DFT results

| Formula | Space group | Theory | Elongation of the Wulff polyhedron | ECS flatness | Area fraction of the dominant facet family in the Wulff shape [%] | Wulff-averaged surface energy [J/m2] | Formation energy of a 5 nm nanoparticle [eV atom⁻¹] | Equilibrium crystal shape (ECS) sphericity Ψ |
|---|---|---|---|---|---|---|---|---|
| trigonal NaHf2N3 | P-3m1 | DFT-r2SCAN | 1 | 1.465 | 63 | 1.33 | -1.515 | 0.84 |